Computed values

When the vapor-phase conversion of Sc(CH3)2Cl and Al(CH3)3 into Sc(CH3)3 and Al(CH3)2Cl by exchange of ligands is calculated with ωB97X-D3(BJ), the Sc-C distance (new bond in the first product) is 2.19 Å, the Sc-C Mayer bond order (new bond in the first product) is 0.99, the Hirshfeld charge on the Sc in the first product is 0.80 e, the Al-Cl distance (new bond in the second product) is 2.11 Å, the Al-Cl Mayer bond order (new bond in the second product) is 1.14 and the Hirshfeld charge on the Al in the second product is 0.58 e.